Calculated properties

formula, symmetry, method, result
OsTeS, P213, HSE, calculated band gap 0.84 eV
Hf3AlBiN2, Pmma, r²SCAN, density 11.63 g/cm³; energy above competing phases 200 meV/atom; cohesive energy 5.98 eV/atom; states at Fermi level 0.37 per eV per atom
Ag8Mn7PoF48, P1, r2SCAN+U, volume 13.2 Å³ per atom
MnPt4, C2/m, r²SCAN, density 18.42 g/cm³; energy above competing phases 20 meV/atom; cohesive energy 5.59 eV/atom; states at Fermi level 0.88 per eV per atom
Cr6Sb8O25, P-1, r2SCAN+U, shear modulus 66 GPa; Young's modulus 166 GPa
ScHfRu2, Fm-3m, r²SCAN, shear modulus 88 GPa; Young's modulus 227 GPa
NaSrBiO3, P2_1/c, r2SCAN+rVV10, shear modulus 32 GPa; Young's modulus 78 GPa
Cu3CrS4, P-43m, r²SCAN, net magnetic moment 0.12 μB per atom
Sr8Ca7PdO16, Cmcm, r²SCAN, shear modulus 60 GPa; Young's modulus 150 GPa
CaIn2As2, P6_3/mmc, r2SCAN+rVV10, formation energy -0.77 eV per atom
Mg2ZnO3, I4/mmm, r²SCAN, net magnetic moment 0.00 μB per atom
LiNiCuSn, F-43m, r2SCAN+rVV10, formation energy -0.18 eV per atom